Simulation summary

r2SCAN ΔSCF on r2SCAN+rVV10 geometries predicts that a Ti atom (in C6H18N3Ti; bonded to 3 N and H, and to 2 Si of the surface) of reacted TiCp(NMe2)3 (split into C6H18N3Ti (on Si and Ti) and C5H5 (on Ti)) on bare C54-TiSi2(001) (coverage 0.64 per nm²) (remark: its lab check passed, but had no case like this; the thin slab distorts; the surface is metastable, as it has a lower form; its calibration, in a metal, may not carry over; other products may be lower; less sure for a transition metal in a compound) has a core-level Ti 2p3/2 binding energy (from the Fermi level, calibrated to one measured line) of 454.50 eV.

PBEsol ΔSCF on r2SCAN+rVV10 geometries predicts that a surface Ti atom (bonded to 5 N, and to B of the adsorbate; level with the adsorbate-free surface's top heavy atom) beside the adsorbed product of the step B2H6 → H* + B2H5* (B2H6 dissociates at its B-H bond) on bare TiN(100) (coverage 0.86 per nm²) (remark: its lab check passed, but had no case like this; its calibration, in a metal, may not carry over; the product may have lower forms) has a core-level Ti 2p3/2 binding energy (from the Fermi level, calibrated to one measured line) of 454.80 eV.

r2SCAN ΔSCF on r2SCAN+rVV10 geometries predicts that a Ti atom (in C6H18N3Ti; bonded to 3 N, and to O of the surface) of the adsorbed product of the step O-H* + Ti(NMe2)4 → O-Ti(NMe2)3* + HNMe2 on hydroxyl-terminated bixbyite In₂O₃(111) with 3.4 bridging OH groups per square nanometer (adsorbate coverage of 0.56 per nm²) (remark: its lab check passed, but had no case like this; its calibration, in a metal, may not carry over; the product may have lower forms; less sure for a transition metal in a compound) has a core-level Ti 2p3/2 binding energy (from the vacuum level of the adsorbate-free surface, calibrated to one measured line) of 460.46 eV.

HSE06 ΔSCF on r2SCAN+rVV10 geometries gives a surface Ti atom (bonded to 6 O; 1.5 Å below the adsorbate-free surface's top heavy atom) beside reacted SiH2I2 (split into H2ISi (on O) and I (on Ti)) on hydroxylated anatase TiO2(001), with 4.7 terminal OH per nm² (coverage 0.78 per nm²) (remark: its lab check passed, but had no case like this; the real surface's full reconstruction is left out; its calibration, in a metal, may not carry over; other products may be lower; less sure, as electrons probably drifted into a level that the hole pulls down; less sure for a transition metal in a compound) a core-level Ti 2p3/2 binding energy (from the vacuum level of the adsorbate-free surface, calibrated to one measured line) of 463.11 eV.

LAK ΔSCF on r2SCAN geometries predicts that a Ti atom (bonded to 2 O at 1.97 to 2.16 Å, 2 N at 1.99 to 2.05 Å and 1 F at 2.22 Å; bonded to the added F; in the electrode's outer plane that the polarization points towards) at F on O's site (1.1 Å outside the electrode's outer plane that the polarization points towards) in a stack of orthorhombic Hf0.5Zr0.5O2 between TiN(111) electrodes (remark: atoms' shifts narrowly missed their lab check; one small model of the interface; includes a wider rearrangement of the stack; atoms move off their sites; the stack's own moments are left out) has a core-level Ti 2p3/2 binding energy (from the Fermi level, calibrated to one measured line) of 454.52 eV and a core-level Ti 2p binding-energy shift (relative to the mean line inside the electrode without the defect) of -0.47 eV.

r2SCAN ΔSCF predicts that a Ti atom (bonded to 5 N at 2.06 to 2.15 Å and 1 O at 2.15 Å; bonded to the added O; 2.2 Å into the electrode from the electrode's outer plane) at interstitial O (2.3 Å into the electrode from the electrode's outer plane) in a stack of TiN(001)/amorphous ZrO₂/TiN(001) with an excess of 5.2 O atoms nm⁻² (remark: atoms' shifts narrowly missed their lab check; one small model of the interface; includes a wider rearrangement of the stack; atoms move off their sites) has a core-level Ti 2p3/2 binding energy (from the Fermi level, calibrated to one measured line) of 455.35 eV and a core-level Ti 2p binding-energy shift (relative to the mean line inside the electrode without the defect) of 0.27 eV.